Computed values

| Formula | System | Theory | Remark | NQCC C_Q for Ga-71 [MHz] |
|---|---|---|---|---|
| amorphous InGaZnO4 of low density (4.75 g/cm³) | Ga atom (bonded to 4 O; 3.70 Å from the defect) at an O vacancy (charge 0; the missing O was bonded to 2 In, 1 Ga and 1 Zn; nearest metals Ga at 2.0 Å, Zn at 2.5 Å, In at 2.6 Å, In at 2.9 Å and Zn at 3.3 Å) | HSE06 on r²SCAN geometries | such values missed their lab check; a learned potential made the glass | 21.3 |
| amorphous gallium zinc oxide with an atomic Ga:Zn ratio of 5:1 | Ga atom (bonded to 4 O; 3.96 Å from the defect) at an O vacancy (charge 0; the missing O was bonded to 2 Ga and 2 Zn; nearest metals Zn at 1.6 Å, Ga at 1.6 Å, Zn at 2.2 Å, Ga at 2.3 Å and Ga at 3.2 Å) | LAK on r²SCAN geometries | such values missed their lab check; a learned potential made the glass | 10.0 |